Simulation summary

RPA@r2SCAN gives cubic Sc4PN3 (space group Pm-3m, No. 221) (remark: doubtful: the cell and its end members may not have kept one structure) a ΔH_mix relative to ScN (Fm-3m) and ScP (Fm-3m) of 385.9 meV/atom.